Formula & Space group & Method & Interband part of Im ε(ω) at a photon energy of 0.5 eV & Interband part of Im ε(ω) at a photon energy of 0.75 eV & Interband part of Im ε(ω) at a photon energy of 1 eV & Interband part of Im ε(ω) at a photon energy of 1.25 eV & Interband part of Im ε(ω) at a photon energy of 1.5 eV & Interband part of Im ε(ω) at a photon energy of 2 eV \\
\hline
Ru4ZnAl5 & P4/mmm & r2SCAN & 53 & 41 & 17 & 12 & 8.6 & 13 \\
BP$_2$Ru$_3$Sc$_3$ & P-62m, hexagonal & r2SCAN & 13 & 13 & 28 & 21 & 19 & 28 \\